An O atom occupying a N lattice site (O_N) in GaN (charge +1, C3v symmetry, local vibrational mode: the 2nd highest of 2, in a phonon gap) was studied in RPBE at r²SCAN's lattice (remark: its lab check passed, but had no case like this), where its ω_harm equals 425 cm-1. Mo (single atom) / free-standing pristine 1L 1H-MoSe₂ (at the site with the largest binding energy) was studied in r²SCAN+rVV10 (remark: a lower state that displaces an atom of the sheet isn't counted), where its vertical distance from the sheet midplane equals 0.00 Å, its net atomic charge of Mo from Bader analysis equals 0.91 e, its Hirshfeld spin moment of Mo equals 0.00 Bohr magnetons, its total spin moment M_tot equals 0 Bohr magnetons, its d_min(Mo–Se) equals 2.49 Å and its shortest Mo-Mo separation equals 2.53 Å. The reaction ZnCl2(CH3CN)2* + 2 H* (on O) → Zn vacancy holding 2 H + ZnCl2(CH3CN)2(g) at a top Zn atom (originally bonded to 3 O) on unmodified (101̄0) surface of B4-type (wurtzite) ZnO (surface area of 1.34 nm² per cell) was studied in HSE06-D3(BJ)//r²SCAN+rVV10 (remark: not checked against measurements; a state may be metastable), where its etch product desorption energy equals 3.26 eV. Within HSE, O in an interstitial position neighboring H in an interstitial position (Oᵢ–Hᵢ) in Si (charge 0, spin 1/2, about Cs symmetry, nucleus: O with 2 Si at 1.62 to 1.65 Å, part of the defect, 2.99 Å from the atom with the most spin) (remark: this charge is never the stable one; probably depends on the cell's size) is found to have an atomic p spin population ρp (PAW sphere) of -0.002 electrons. The ligand transfer F* + SiCl2(CH3)2 → Cl* + SiFCl(CH3)2, which hands Cl to a top Al atom (originally bonded to 3 O and 3 F) on F-terminated α-Al₂O₃(0001) (15.3 F/nm²) (surface area of 1.37 nm² per cell) was studied in RPBE//r²SCAN+rVV10 (remark: not checked against measurements; a surface atom is also pulled from its site), where its final-state energy before desorption, relative to the separated reactants equals 2.09 eV. One CO molecule in hydrogen-containing amorphous carbon (36 at.% H, cell formula C₉₆H₅₄) was studied in r²SCAN+rVV10 (remark: not checked against measurements; the glass is a bond-switching model; for the intact gas, which may also react with the glass; in some cells a lower path may be missing), where its median percolation barrier for permeation through 5 glass cells, each measured from the free gas equals 1.65 eV, its permeation barrier height ΔE‡ + ΔZPE (highest point of the easiest path through the glass minus the free gas, median of 5 cells) equals 1.71 eV, its overall diffusion barrier along the optimal minimum-energy path (MEP) through the glass, referenced to the lowest-energy site (5-cell median) equals 1.57 eV and its activation energy for diffusion with ZPE correction (peak of the most favourable route through the glass, measured from the lowest-energy site, median across 5 cells) equals 1.60 eV. Within r²SCAN+rVV10, the etch step HF(g) → F (on 1 W) + H (on 3 W) (HF breaking its H-F bond) on bare WC(0001), ending in W (0.88 nm² cell) is found to have a change in zero-point energy from the adsorbed state to the transition state of -0.12 eV, a ΔZPE‡ (separated reactants → TS) of -0.09 eV, a ZPE contribution to the adsorption energy of the unreacted adsorbed state of 0.02 eV and a ZPVE correction to ΔE_rxn (product relative to separated reactants) of -0.01 eV. Within HSE, a Ge atom occupying a B lattice site (Ge_B) in zinc blende BP (in the q = +1 charge state) (remark: from a small supercell, whose images affect the defect strongly) is found to have an on-site IFC of Ge (isotropic) of 23.8 eV/Å². Within r²SCAN ΔSCF on r²SCAN+rVV10 geometries, an N atom (bonded to 2 C and Hf) of intact adsorbed Hf(NEtMe)4 on bare (0001)-oriented ruthenium surface (areal coverage of 0.63 per square nanometer) (remark: not checked against measurements; the hole is probably overscreened in this small cell; a charge-transfer final state, so the main line may lie higher) is found to have a core-level N 1s binding-energy shift (relative to N bonded to 2 C and Hf in gaseous Hf(NEtMe)4, after adding the adsorbate-free surface's work function) of 0.17 eV and a final-state (screening) part of the N 1s shift (relative to N bonded to 2 C and Hf in gaseous Hf(NEtMe)4, after adding the adsorbate-free surface's work function) of -1.58 eV. Within r²SCAN+rVV10, a freestanding HfO₂ membrane with (100) faces and 6 cation layers, derived from the monoclinic P21/c polymorph (bare surfaces) (remark: not checked against measurements) is found to have a vertical distance from cation layer 1 to cation layer 2, counted from the surface and averaged over the upper and lower faces of 2.189 Å, a vertical distance from cation layer 2 to cation layer 3, counted from the surface and averaged over the upper and lower faces of 2.787 Å and a vertical distance from cation layer 3 to cation layer 4, counted from the surface and averaged over the upper and lower faces of 2.234 Å. Within GGA-PBEsol, a single Mo adatom on W(110) with Ga in a quarter of its top layer (remark: not checked against measurements; the added element's arrangement is assumed) is found to have a lowest hopping diffusion barrier of 1.453 eV. The reaction Mg(C5H5)2(g) + H* → MgC5H5* + C5H6(g) (exchange with a surface group; the molecule's C atom bonds to the surface group's H atom, and the rest of the molecule stays on the surface) at a surface P atom on H-covered In₀.₅Ga₀.₅P(001)-2×2 (each dimer carrying one hydrogen atom, supercell area 1.28 nm²) was studied in rev-vdW-DF2//r²SCAN+rVV10 (remark: not checked against measurements; one random arrangement of the alloy), where its ΔE_ads before reaction (negative if bound) equals -0.78 eV, its E_rxn (separated products vs. separated reactants) equals 0.07 eV, its product-complex energy relative to the separated reactants (products adsorbed, not yet desorbed) equals -0.25 eV and its energy cost of desorbing the gaseous product from the surface equals 0.32 eV. an isolated neutral C–Rh atom pair (lowest electronic state found, relative to the separated-atom limit) was studied in scalar-relativistic PBE0 (remark: not checked against measurements), where its two-body interaction energy at 0.45 Å separation equals 750.6 eV, its two-body interaction energy at 0.5 Å separation equals 557.3 eV, its two-body interaction energy at 0.6 Å separation equals 316.8 eV, its two-body interaction energy at 0.7 Å separation equals 175.7 eV, its two-body interaction energy at 0.8 Å separation equals 94.58 eV and its two-body interaction energy at 0.9 Å separation equals 49.60 eV. Within r²SCAN+rVV10, the reaction O-H* + ZrCp(NMe2)3 → O-Zr(NMe2)3* + CpH (first ligand exchange) on hydroxylated m-ZrO₂(1̄11) (4.5 bridging OH nm⁻²) (A = 1.33 nm² per surface cell) (remark: this method missed its lab check on barriers; a higher saddle may lie on the way; the saddle covers only a later part of the step) is found to have an activation energy from the start of the reaction path of 0.26 eV, a transition-state energy relative to the separated reactants of -2.26 eV, an Eb,rev referenced to the adsorbed products of 0.69 eV and an overall energy barrier including desorption (largest rise from any state to a later one) of 0.69 eV. Within ωB97M-V//ωB97X-D3(BJ), the gas-phase dissociation HOF → OH + F (remark: not checked against measurements) is found to have a bond dissociation energy at 0 K of 2.04 eV. An O atom (bonded to 3 In; 2.90 Å from the defect) at an O vacancy (charge +2; the missing O was bonded to 3 In; nearest metals In at 2.3 Å, In at 2.5 Å, In at 3.0 Å, In at 3.2 Å and In at 3.5 Å) in amorphous indium gallium zinc oxide with an atomic ratio of In:Ga:Zn = 10:1:1 was studied in r²SCAN (remark: not checked against measurements; a learned potential made the glass; without the cell's charged background, about 0.2 eV higher per unit of positive charge; with the core hole its sign may differ), where its initial-state O 1s core-level shift (CLS) from the mean O binding energy in the defect-free film equals 0.29 eV and its initial-state chemical shift of the O 1s XPS binding energy from the same atom's defect-free value equals 0.04 eV. Within r²SCAN, an O atom (bonded to 1 In and 2 Ga; 2.78 Å from the defect) at an O vacancy holding two H (charge 0; as two H on metals; the missing O was bonded to 2 Ga and 1 Zn; nearest metals Ga at 1.7 Å, Ga at 1.9 Å, Zn at 3.4 Å, In at 3.9 Å and Ga at 4.1 Å) in a-InGaZnO₄ at a low density of 5.24 g/cm³ (remark: not checked against measurements; a learned potential made the glass; with the core hole its sign may differ) is found to have an initial-state O 1s core-level shift (CLS) from the mean O binding energy in the defect-free film of 0.37 eV and an initial-state chemical shift of the O 1s XPS binding energy from the same atom's defect-free value of -0.35 eV. Within HSE06 ΔSCF on r²SCAN+rVV10 geometries, an O atom (in Cl2HMoO2; bonded to Mo) of the adsorbed product of the step O-MoOCl3* + H2O → O-MoOCl2(OH)* + HCl (earlier: MoOCl4 binds at O-H and loses Cl as HCl) on α-cristobalite SiO₂(101) slab with single (Q3) silanols at a coverage of 4.9 nm⁻² (areal coverage of 0.61 per square nanometer) (remark: not checked against measurements; the product may have lower forms) is found to have an O 1s binding energy minus that of O bonded to Mo in gaseous MoOCl₄ of -1.42 eV. the gas-phase dissociative electron attachment e⁻ + Rh(OAc)2 → Rh(OAc)⁻ + OAc was studied in B2GP-PLYP-D3(BJ)//ωB97X-D3(BJ) (remark: not checked against measurements; a ground state's spin is unsure), where its thermochemical reaction threshold ΔE(0 K) equals 2.99 eV. Within r²SCAN with HSE06 band edges, a H atom occupying an O lattice site (H_O) in rhombohedral FOY (remark: the carriers may be the host's own; this method missed its lab check on levels) is found to have a zero-phonon transition energy for hole capture by the q = -1 defect of 5.50 eV, a structural relaxation energy after a defect of charge -1 captures a hole of 1.50 eV and a 300 K emission peak width (FWHM) for capture of a VBM hole by the -1 charge state of 0.74 eV. An In atom (bonded to 5 O; 2.66 Å from the defect) at interstitial H (charge +1; as a hydroxyl; nearest metals In at 2.6 Å, In at 2.7 Å, Ga at 2.8 Å, In at 2.8 Å and Ga at 2.9 Å) in indium gallium oxide (amorphous, 1 In per 1 Ga) was studied in LAK on r²SCAN geometries (remark: such values missed their lab check, which had only other elements; a learned potential made the glass), where its ¹¹⁵In nuclear quadrupole coupling constant (C_Q) equals 264 MHz. an isolated neutral Li–Zr atom pair (lowest electronic state found, relative to the separated-atom limit) was studied in scalar-relativistic ωB97M-V (remark: not checked against measurements), where its two-body interaction energy at 2.4 Å separation equals -0.552 eV. Within optB88-vdW//rev-vdW-DF2, the reaction Mo(C6H6)2* → Mo(cyclo[CCHCHCHCHCH])(C6H6)* + H* on Mo(110) precovered with 11.4 H per nm² (in-plane cell area 1.75 nm²) (remark: the same calculation in rev-vdW-DF2 missed its lab check on clean surfaces' barriers; the barrier may be too high, as the path starts above the reactants' lowest state; any barrier to entering the layer is left out) is found to have a transition-state energy referenced to the vapour-phase reactant of -0.84 eV. Within harmonic transition-state theory on optB88-vdW//rev-vdW-DF2, the reaction CHNC(CH3)NC* → CH3C(N)NC* + CH* on Al/Co-terminated CoAl(110) (remark: the same calculation in rev-vdW-DF2 missed its lab check on barriers) is found to have a log10 of the forward rate constant in s⁻¹ at 200 °C of 3.1, a log10 of the forward rate constant in s⁻¹ at 300 °C of 4.7 and a log10 of the forward rate constant in s⁻¹ at 400 °C of 5.9.